First-principles data

Compound & Space group & Method & Remark & Energy relative to the C222 order [meV/atom] \\
\hline
CuAu-ordered GaAlAs$_2$ & - & GGA-PBE & - & -0.075 \\
Ga$_2$AlP$_3$ & C222$_1$, #20 & GGA-PBEsol & doubtful: it includes the strain energy of another functional's geometry & 0.013 \\
Cd$_2$SeTe & C2, #5 & r²SCAN & - & 2.801 \\
GaAl2P3 & C2221 & PET-OMAD-S (machine-learned potential) & - & 0.040 \\